At the DFT-r2SCAN level, Br4Li4MnO [P3m1, No. 156] shows a cell volume per atom of 18.7 Å^3/atom.
According to r²SCAN+rVV10, Br4Cl3K3Ni2 [Immm, No. 71] has a cell volume per atom of 25.8 Å^3/atom.
According to DFT-PBE, BKOS [Cmc2_1, No. 36] has a cell volume per atom of 21.4 Å^3/atom.
At the r²SCAN+rVV10 level, Bi2Cl2F2O [P-1, No. 2] shows a cell volume per atom of 19.5 Å^3/atom.